La2Zn2Si (C2/m) was studied in r2SCAN meta-GGA, where its stiffness coefficient c11 equals 108 GPa, its stiffness coefficient c12 equals 38.2 GPa, its stiffness coefficient c13 equals 33.2 GPa, its stiffness coefficient c22 equals 99.5 GPa, its stiffness coefficient c23 equals 26.7 GPa and its stiffness coefficient c33 equals 86.6 GPa.
Within r2SCAN meta-GGA, Zn2As2O7 (C2/c) is found to have a stiffness coefficient c46 of -3.5 GPa.